DFT results

Co9S8 (Fm-3m), -2% uniaxial strain along [001]
functional: LAK
density of states within about 0.4 eV of the Fermi level: 0.423 states/eV per atom

BiNb2SbS4 (P-3m1), +0.5% biaxial strain in the (0001) plane
functional: PET-OMat-S (machine-learned potential)
volume: 21.8 Å³/atom